With PBEsol on HSE06 geometries, we obtain for F(C)–P(C) in 4H-silicon carbide (4H polytype, charge +1, spin 1/2, on the quasi-cubic site of C and the quasi-cubic site of C, about C1 symmetry, nucleus: C with 4 Si at 1.88 to 1.89 Å, 4.95 Å from the atom with the most spin) an isotropic ¹³C hyperfine coupling a of 26.5 MHz, an axial ¹³C hyperfine coupling b (A∥ = a + 2b) of 4.03 MHz and a net spin on the atom (in its Voronoi cell) of 0.037 electrons.